amorphous InGaZnO4 of low density (4.75 g/cm³), Ga atom (neighbours O at 1.81, 1.82 and 1.91 Å; nearest metal In at 3.10 Å; 1.69 Å from the defect) with the most spin in its sphere at an O vacancy (charge +1; the missing O was bonded to 2 In and 1 Ga; nearest metals Ga at 1.7 Å, In at 2.0 Å, In at 2.3 Å, Ga at 3.3 Å and Zn at 3.8 Å) by HSE06 on r2SCAN geometries (remark: not checked against measurements; a learned potential made the glass; this method's Ga and In couplings were 30 to 70% too small in two measured radicals; the isotropic part lacks core polarization; this form is never the stable one in HSE06) -> isotropic ⁶⁹Ga hyperfine interaction A$_{iso}$ 940 MHz, smallest-magnitude principal value of the ⁶⁹Ga hyperfine tensor 895 MHz, ⁶⁹Ga hyperfine coupling A$_{yy}$ (intermediate-magnitude principal value) 898 MHz, principal value of A(⁶⁹Ga) with the largest magnitude 1026 MHz
a-Ga$_2$O$_3$, Ga atom (neighbours O at 1.86, 1.86, 1.88 and 1.92 Å; nearest metal Ga at 2.81 Å; 2.28 Å from the defect) at an O vacancy (charge +1; the missing O was bonded to 3 Ga; nearest metals Ga at 1.9 Å, Ga at 2.3 Å, Ga at 2.9 Å, Ga at 3.2 Å and Ga at 3.5 Å) by LAK on r2SCAN geometries (remark: not checked against measurements; a learned potential made the glass; the isotropic part lacks core polarization; this form is never the stable one in HSE06) -> isotropic ⁶⁹Ga hyperfine interaction A$_{iso}$ 11.1 MHz, smallest-magnitude principal value of the ⁶⁹Ga hyperfine tensor 7.3 MHz, ⁶⁹Ga hyperfine coupling A$_{yy}$ (intermediate-magnitude principal value) 9.0 MHz, principal value of A(⁶⁹Ga) with the largest magnitude 16.9 MHz
a-Ga-Zn-O (cation ratio Ga:Zn = 1:1), Ga atom (neighbours O at 1.85, 1.85, 1.86 and 1.88 Å; nearest metal Zn at 3.01 Å; 3.12 Å from the defect) at interstitial H (charge 0; as H on metal; nearest metals Zn at 1.7 Å, Zn at 1.9 Å, Ga at 3.1 Å, Zn at 3.4 Å and Ga at 3.6 Å) by r2SCAN (remark: a learned potential made the glass; the structure isn't a minimum in HSE06; this method's Ga and In couplings were 30 to 70% too small in two measured radicals; the isotropic part lacks core polarization; this form is never the stable one in HSE06) -> isotropic ⁶⁹Ga hyperfine interaction A$_{iso}$ -43.7 MHz, smallest-magnitude principal value of the ⁶⁹Ga hyperfine tensor -42.3 MHz, ⁶⁹Ga hyperfine coupling A$_{yy}$ (intermediate-magnitude principal value) -44.1 MHz, principal value of A(⁶⁹Ga) with the largest magnitude -44.5 MHz
a-Ga-Zn-O (cation ratio Ga:Zn = 5:1), Ga atom (neighbours O at 1.82, 1.86 and 1.93 Å; nearest metal Ga at 3.13 Å; 1.81 Å from the defect) with the most spin in its sphere at an O vacancy (charge +1; the missing O was bonded to 3 Ga; nearest metals Ga at 1.8 Å, Ga at 2.0 Å, Ga at 2.3 Å, Ga at 3.2 Å and Ga at 3.7 Å) by LAK on r2SCAN geometries (remark: not checked against measurements; a learned potential made the glass; the isotropic part lacks core polarization; this form is never the stable one in HSE06) -> isotropic ⁶⁹Ga hyperfine interaction A$_{iso}$ 2425 MHz, smallest-magnitude principal value of the ⁶⁹Ga hyperfine tensor 2350 MHz, ⁶⁹Ga hyperfine coupling A$_{yy}$ (intermediate-magnitude principal value) 2351 MHz, principal value of A(⁶⁹Ga) with the largest magnitude 2575 MHz